{"compound": "substitutional Mo on the Al site at the Σ3 (111)[11̄0] symmetric tilt grain boundary of CsCl-type IrAl", "system": "A = 0.62 nm² per solute", "method": "r2SCAN meta-GGA", "remark": "not checked against measurements", "min E_seg vs. substitutional solute in bulk IrAl (E_seg < 0: segregation favored) [eV]": -2.37}